Compound	Symmetry	Theory	Computed smallest direct gap [eV]
orthorhombic Sc2Te3	Fddd	HSEsol	0.336